Simulation summary

Q: What does PET-MAD-S 1.6 (machine-learned potential) give for Ta3VO10 (space group Pm) ((100) plane strained biaxially by +1.5%)?
A: The volume per atom is 13.6 A^3/atom.

Q: What does r2SCAN give for zinc-blende GaBi?
A: The volume per atom is 32.1 A^3/atom.